Calculated properties

rev-vdW-DF2//r²SCAN+rVV10 run on clean Ru(0001), reaction Hf(MeCp)2Me(OMe) → C14H19HfO* + H* (by C-H scission; Hf(MeCp)2Me(OMe) = methoxo(methyl)bis(methylcyclopentadienyl)hafnium) at a full inhibitor layer of butanethiol (bound by BuSH → C4H9S* + ½ H2; 5.7 per nm²), 1.57 nm² cell (remark: not checked against measurements; a surface atom is drawn up, over an unknown barrier; from a constrained structure, not a true saddle; the inhibitors move aside, over an unknown barrier) finished: transition-state energy relative to the separated reactants = 6.42 eV, activation barrier from the adsorbed state = 6.95 eV, shift of the transition-state energy by the inhibitor, inhibited less uninhibited surface, each at its best site = 8.15 eV
a collision-limit estimate on r²SCAN-D4//PBE0-D3(BJ) run on gas-phase reaction Pb(NMe2)3 → Pb(NMe2)2 + NMe2 (remark: not checked against measurements) finished: upper-limit estimate of log10(k_∞ / s⁻¹) at T = 200 °C = 10.9, upper-limit estimate of log10(k_∞ / s⁻¹) at T = 300 °C = 12.3
r²SCAN+rVV10 run on (Y, Al) co-substituted perovskite CaTiO3 (2 Y on Ca sites and 2 Al on Ti sites per 8 formula units), one quasi-random cell, stress-free, space group P1 (remark: not checked against measurements) finished: effective number of nearest neighbors around Ca = 7.6, maximum Ca displacement from the ideal position = 0.26 Å, average bond length d_av of Ti = 1.946 Å, shortest nearest-neighbour bond length at Ti sites = 1.875 Å, effective number of nearest neighbors around Ti = 5.9, maximum Ti displacement from the ideal position = 0.07 Å
r²SCAN+rVV10 run on substrate-free HfO2 film with a thickness of 6 cation layers, cut parallel to the (001) plane of the polar Pca21 crystal, polar axis c, 1×2 cell, with 2 × (OH⁻ added on the positive face and H⁺ added on the negative face), doped with 2 Lu for Hf and 1 O vacancy per 52 Å² cell, dopants in the outermost cation layer at the polarization's positive face (remark: this method missed its lab check; includes a lasting rearrangement of the host) finished: segregation energy from the film's middle (negative if favorable) = 0.023 eV per Lu
DFT (r2SCAN) run on a-In–Ga–Zn–O with cation ratio In:Ga:Zn = 4:2:3, O atom (bonded to 2 In and 1 Zn at 1.90 to 2.08 Å), defect-free, quenched sample 6 (remark: such values missed their lab check; a learned potential made the glass) finished: ¹⁷O quadrupole coupling C_Q (eQV_zz/h) = 5.96 MHz, EFG asymmetry parameter η = 0.23
DFT (r2SCAN) run on InGaZnO4 in the amorphous phase, In atom (neighbours O at 2.08, 2.19, 2.21, 2.22 and 2.42 Å; nearest metal Zn at 2.95 Å; 2.14 Å from the defect) with the most spin in its sphere at an O vacancy (charge +1; the missing O was bonded to 1 In and 3 Zn; nearest metals Zn at 1.9 Å, Zn at 2.1 Å, In at 2.1 Å, Zn at 2.5 Å and Ga at 3.3 Å) (remark: a learned potential made the glass; it may ionize in a larger cell; this form is never the stable one in HSE06) finished: atomic s spin population ρ_s in the PAW sphere = 0.074 electrons, p-projected spin density integrated over the atomic PAW sphere = 0.039 electrons, n_d↑ − n_d↓ in the atom's PAW sphere = 0.006 electrons
LC-ωPBE-D3(BJ)/SMD//B3LYP-D4 run on aqueous cleavage of the Si-Si bond of SiH3-SiH3 (a cluster model of silicon) by water (helped by F⁻), 3 further explicit waters, etchant at 1 mol/L, direct path with no adduct (remark: this method missed its lab check; no saddle was found, so a constrained structure stands in for it) finished: G(TS1) − G(separated reactants) for Si–O formation, Si–Si cleavage and H transfer at 25 °C = 122.8 kJ mol⁻¹
r²SCAN+rVV10//rev-vdW-DF2 run on the reaction SiCl2N(C(CH3)(NCH(CH3)2))(CH(CH3)2)* → iPr-amd* + SiCl2* on Si-terminated NiSi2(111), iPr-amd: N,N'-diisopropylacetamidinate (remark: not checked against measurements) finished: reaction energy E_rxn, non-interacting separate adsorbates = -0.03 eV
rev-vdW-DF2 run on a 2-atom Ti cluster on bare Si(100), with buckled dimers (p(2×2)), lowest form found, unreacted with the surface (remark: the same calculation in r2SCAN+rVV10 missed its lab check; may include a change of the surface itself; an atom lies within the surface; rests on an intact structure that is metastable against reacting with the surface; the flat form isn't level) finished: energy gain per atom on clustering of isolated adatoms (positive if clustering is favorable) = -0.50 eV, adatom detachment energy (one atom, final state an isolated adatom) = -1.00 eV, E/atom above the bulk metal = 0.47 eV, per-atom atomisation energy of the adsorbed cluster into gas-phase atoms, leaving the clean slab = 4.91 eV
optB88-vdW//r²SCAN+rVV10 run on methylated amorphous SiO2 with 2.8 Si-CH3/nm² and 1.4 OH/nm² (model of SiOCH), SiHCl3 adsorbed, 1.45 nm² cell (remark: not checked against measurements; one patch of a glass that a learned potential made; the slab may have a lower form) finished: ΔE_ads for the molecularly adsorbed state (negative = stable) = -0.65 eV
rev-vdW-DF2//r²SCAN+rVV10 run on amorphous Si3N4 with 4.3 NH2 and 4.3 NH per nm², reaction N-H* + Ru(EtCp)2 → N-Ru(EtCp)* + EtCpH (Ru(EtCp)2 = bis(ethylcyclopentadienyl)ruthenium) at a full inhibitor layer of butyltrihydroxysilane (bound by Si(nBu)(OH)3 + NH2* → SiC4H11O3* + NH3; 3.4 per nm²), less one molecule per cell,, 1.16 nm² cell (remark: not checked against measurements; an unconfirmed saddle; its edge-sharing tetrahedra may be unusually reactive; one patch of a glass that a learned potential made; the reference layer relaxed to a lower form; the slab has a lower form) finished: transition-state energy relative to the separated reactants = 2.42 eV, activation barrier from the adsorbed state = 3.61 eV, shift of the transition-state energy by the inhibitor, inhibited less uninhibited surface, each at its best site = 0.80 eV
DFT-PBEsol run on 4H-SiC, indium on the carbon site, 4H polytype, hexagonal (h) C site, charge +1, 2 unpaired electrons (remark: its small supercell probably lowers the symmetry; from a small supercell, whose images affect the defect strongly) finished: distance between In and its nearest Si neighbour = 2.29 Å, d(In–Si) for the 2nd–4th nearest Si atoms = 2.34 Å
r²SCAN+rVV10//rev-vdW-DF2 run on the reaction cyclo[CH2CH2CHCHCH]* → CpH* + H* on Pt(111) (remark: not checked against measurements) finished: reaction energy E_rxn, non-interacting separate adsorbates = -0.38 eV
HSE06 (partly with r²SCAN force constants) + T-matrix and Boltzmann transport run on diamond (C), magnesium in an interstitial position, neutral, 1e20 defects/cm³ (remark: the same calculation in r2SCAN missed its lab check; from a small supercell, whose images affect the defect strongly) finished: drop in κ_lat at T = 300 K = 78 %, thermal resistivity increment ΔW (300 K) = 1.3 m K/kW
binary-encounter-Bethe (BEB) theory on Hartree-Fock orbitals with an ωB97M-V threshold run on gaseous SbMe3, name: trimethylantimony (remark: not checked against measurements) finished: total electron-impact ionization cross section Q_ion(70 eV) = 13.7 Å², total electron-impact ionization cross section Q_ion(100 eV) = 13.0 Å², total electron-impact ionization cross section Q_ion(200 eV) = 9.88 Å², total electron-impact ionization cross section Q_ion(500 eV) = 5.61 Å², total electron-impact ionization cross section Q_ion(1000 eV) = 3.35 Å²
CCSD(T)//ωB97X-D3(BJ) run on gas-phase dissociative electron attachment e⁻ + BMe2(O2CH) → BMe(O2CH) + CH3⁻ (remark: not checked against measurements) finished: thermochemical reaction threshold ΔE(0 K) = 3.39 eV
PBE0-D3(BJ)/SMD//B3LYP-D4 run on aqueous reaction HF + H16Si10 (SMILES [SiH2]1[SiH]2[SiH2][SiH]3[SiH2][SiH]1[SiH2][SiH]([SiH2]2)[SiH2]3) → H15FSi10 (SMILES F[Si]12[SiH2][SiH]3[SiH2][SiH]([SiH2][SiH]([SiH2]3)[SiH2]1)[SiH2]2) + H2, undissociated molecules at 1 mol/L in pure water, no explicit solvent (remark: checked against only a few measurements; the continuum hydrates HF too weakly) finished: reaction free energy at 25 °C = -60.0 kJ mol⁻¹
PBE0-D3(BJ)//ωB97X-D3(BJ) run on gaseous SiI(NMe2)3, name: tris(dimethylamino)iodosilane (remark: not checked against measurements) finished: vertical ionization potential = 7.76 eV, adiabatic ionization energy = 7.34 eV
r²SCAN on HSE06 geometries run on hafnon (HfSiO4), vacancy on the hafnium sublattice, charge +1, spin 1/2, about C1 symmetry, nucleus: Si with 4 O at 1.62 to 1.63 Å, 3.43 Å from the atom with the most spin (remark: the state is in doubt) finished: ∫(ρ↑ − ρ↓) dV over the atom's Voronoi cell = 0.000 electrons
r²SCAN+rVV10 run on La-substituted m-phase ZrO2 (P21/c) with a La cation fraction of 6.25% and a compensating O-vacancy fraction of 1.56%, stress-free, one quasi-random Zr30La2O63 cell (remark: not checked against measurements) finished: B_H = 150 GPa, modulus of rigidity (Hill average) = 87 GPa
ωB97M-V without VV10//ωB97X-D3(BJ) run on gaseous Ta(O)H(OiPr)2, name: hydridodiisopropoxooxotantalum (remark: not checked against measurements) finished: mean static electronic polarisability = 18.7 Å3
DFT (LDA) run on polar orthorhombic Hf0.5Zr0.5O2 (space group 29) with a cation-site Ce fraction of 6.25%, (111) film at -1% biaxial strain, one quasi-random Hf15Zr15Ce2O64 cell, single domain, axis 1 the long one and 3 along the polarization as counted from fluorite (remark: not checked against measurements) finished: out-of-plane d33,f of a substrate-clamped film = -2.64 pm/V
r²SCAN+rVV10 run on N2O adsorbed on bare NiAl(110), coverage 1.08 per nm², intact (remark: this method missed its lab check; at best metastable, as a reacted form is lower in r2SCAN+rVV10) finished: adsorption energy (negative if bound) = -1.37 eV
DFT-PBEsol run on Mn at the Σ9 (221)[1-10] symmetric tilt grain boundary in fcc Ir, 1.13 solute atoms per nm² (remark: the same calculation in r2SCAN missed its lab check) finished: energy change on moving the solute from its most stable bulk Ir site to the most stable segregation site (negative if bound) = -0.07 eV
r²SCAN+rVV10 run on isolated slab of 8 cation layers cleaved from bulk Fm-3m fluorite CeO2 parallel to (110), at -2% biaxial strain, bare (remark: not checked against measurements) finished: effective coordination number (ECN) in cation layer 1 from the surface, top and bottom averaged = 6.0, effective coordination number (ECN) in cation layer 2 from the surface, top and bottom averaged = 7.9, effective coordination number (ECN) in cation layer 3 from the surface, top and bottom averaged = 8.0, effective coordination number (ECN) in cation layer 4 from the surface, top and bottom averaged = 8.0
rev-vdW-DF2 run on CoHCl(ads) → CoCl(ads) + H(ads) on CoAl(110) with mixed Al/Co termination (remark: this method missed its lab check; the program warned about an electronic state) finished: E_TS − E_IS, with the adsorbed reactant as initial state = 0.05 eV
ωB97M-V/SMD//B3LYP-D4 with no outer waters run on [Ni(CH2N5)(H2O)5]⁺ dissolved in water, octahedral, triplet, ligand bound by 1 ring N; ligand, in any protonation state: 5-aminotetrazolate finished: IAO charge on Ni = 1.38 e, intrinsic atomic orbital charge on the 5-aminotetrazolate ligand = -0.73 e, average H2O ligand charge (IAO) = 0.07 e, max q_IAO(H) = 0.434 e, spin population on Ni = 1.77
RPBE//rev-vdW-DF2 run on elementary step CH2C(O)CHCHCH* + O* → CH2C(O)CHCCH* + OH* on Mo(110) finished: activation barrier from reactants adsorbed at infinite separation = 1.70 eV
HSE06 on r²SCAN+rVV10 geometries run on substrate-free HfO2 film with a thickness of 6 cation layers, cut parallel to the (001) plane of the polar Pca21 crystal, polar axis c, with 2 NH3 taken up on each face per 26 Å² cell, faces named by its polarization as cut (remark: not checked against measurements; the film left that phase as it relaxed, and what it became depends on the search; sensitive to the arrangement of H; the k-mesh can miss a band edge) finished: ionization energy at the positive polar face = 5.00 eV, ionization energy (IE) at the face with negative polarization charge = 4.98 eV
HSE06 + Boltzmann transport with a constant relaxation time run on LuNi2B2C (I4/mmm), r2SCAN structure (remark: the same calculation in r2SCAN missed its lab check on Hall coefficients for a constant mean free path) finished: ordinary Hall coefficient R_0 at 295 K in a weak field parallel to a (negative for electron-like carriers) = -1.46 ×10⁻¹⁰ m³/C, weak-field ordinary Hall constant at 295 K for a c-axis field (positive if hole-like) = -1.51 ×10⁻¹⁰ m³/C, ordinary Hall coefficient R_0 in the weak-field limit at 295 K, averaged over directions (negative for electron-like carriers) = -1.48 ×10⁻¹⁰ m³/C
RPBE on rescaled r²SCAN geometries run on Rh (Fm-3m), P trapped at a vacancy, vacancies in equilibrium, under 1 bar each of PH3 and H2, if no compound forms (remark: not checked against measurements; it has a very soft mode at the vacancy, so its vibrations are rough; beyond the dilute limit, so only a formal value) finished: log10 of the equilibrium concentration of dissolved P in atoms per host atom at 100 °C = 4.8, log10 of the equilibrium concentration of dissolved P in atoms per host atom at 400 °C = 4.0, log10 of the equilibrium concentration of dissolved P in atoms per host atom at 800 °C = 3.8
r²SCAN-D4//ωB97X-D3(BJ) run on gas-phase EI fragmentation pathway InFBr2 + e⁻ → InBr2 + F⁺ + 2e⁻ (remark: not checked against measurements) finished: thermochemical reaction threshold ΔE(0 K) = 21.92 eV